YLuO3 (#156) (3/3 superlattice) was studied in DFT (PBE), where its average electron effective mass equals 0.47 m_e.
Within WC, AlBP2 (#156) is found to have an average electron effective mass of 0.28 m_e.
Sn2Ge2SSe2Te (#6) (2/2 superlattice) was studied in rev-vdW-DF2, where its average electron effective mass equals 0.45 m_e.
HfZrSnSiO8 (#119) (1/1 superlattice) was studied in DFT (PBE), where its average electron effective mass equals 0.65 m_e.
Within r2SCAN+rVV10, BaSrCa2N2Cl2 (#160) (1/1 superlattice) is found to have an average electron effective mass of 0.76 m_e.
Within DFT (LDA), Pb2HfZrO6 (#99) (1/1 superlattice) is found to have an average electron effective mass of 0.32 m_e.
Within DFT (PBEsol), In2MgZnSi2N6 (#1) (1/1 superlattice) is found to have an average electron effective mass of 0.25 m_e.
Within DFT (PBE), MgCdPbZnTe4 (#8) (1/1 superlattice) (remark: doubtful) is found to have an average electron effective mass of 0.38 m_e.
Within DFT (PBE), NaAlS2 (#156) is found to have an average electron effective mass of 0.26 m_e.
Within revPBE, BaSrZnMoO6 (#166) (2/2 superlattice) is found to have an average electron effective mass of 1.54 m_e.
Within DFT (PBEsol), Sn4TeSeS6 (#5) (1/1 superlattice) is found to have an average electron effective mass of 0.25 m_e.
Within DFT (PBEsol), NaAsSe2 (#8) is found to have an average electron effective mass of 0.13 m_e.
Sn2Ge2SSe3 (#6) (2/2 superlattice) was studied in DFT (LDA), where its average electron effective mass equals 0.41 m_e.
Within DFT (r2SCAN), SrSe2 (#139) is found to have an average electron effective mass of 0.49 m_e.
chalcopyrite ZGP (#122) was studied in DFT (PBE) (remark: doubtful), where its average electron effective mass equals 0.22 m_e.
CuGaSeS (#81) (2/2 superlattice) was studied in DFT (PBE), where its average electron effective mass equals 0.06 m_e.
Pb3CdTe2Se2 (Cm) (1 + 1 superlattice) was studied in DFT (PBEsol) (remark: doubtful), where its average electron effective mass equals 0.18 m_e.
Mg3AsP (#111) (2/2 superlattice) was studied in DFT (PBEsol), where its average electron effective mass equals 0.30 m_e.
Cd3ZnS2Se2 (#6) was studied in DFT (PBE), where its average electron effective mass equals 0.09 m_e.
TiSiO4 (titanium orthosilicate) (#65) was studied in DFT (PBEsol), where its average electron effective mass equals 0.80 m_e.
Within DFT (PBEsol), Cs2IBr (P4/mmm) (1 + 1 superlattice) is found to have an average electron effective mass of 0.30 m_e.
Within WC, Ti2PdPtGeSi (#25) (1/1 superlattice) (remark: doubtful) is found to have an average electron effective mass of 0.82 m_e.
Within DFT (PBEsol), AlGaPAs (#25) (1/1 superlattice) is found to have an average electron effective mass of 0.31 m_e.
HfSnS2Se2 (P3m1) was studied in rev-vdW-DF2, where its average electron effective mass equals 0.47 m_e.
Sc2InN3 (#71) was studied in DFT (PBE), where its average electron effective mass equals 0.42 m_e.
K2PtSeS (#47) (1/1 superlattice) was studied in DFT (PBEsol), where its average electron effective mass equals 0.56 m_e.
Y2TaNbO8 (#3) (1/1 superlattice) was studied in DFT (PBEsol) (remark: doubtful), where its average electron effective mass equals 3.01 m_e.
Within DFT (PBE), MgGeAs2 (I-42d) is found to have an average electron effective mass of 0.06 m_e.
Within DFT (PBEsol), Cs2Sn2IBr4Cl (P4/mmm) (2 + 2 superlattice) (remark: doubtful: the gap is so narrow that the bands may be inverted) is found to have an average electron effective mass of 0.08 m_e.
Within DFT (PBE), Cs2AgBi (#63) is found to have an average electron effective mass of 0.19 m_e.
Within DFT (PBEsol), ScInB2N4 (#156) (2/2 superlattice) is found to have an average electron effective mass of 0.52 m_e.
NaAgIn2Se4 (I-4) (1 + 1 superlattice) was studied in DFT (LDA), where its average electron effective mass equals 0.10 m_e.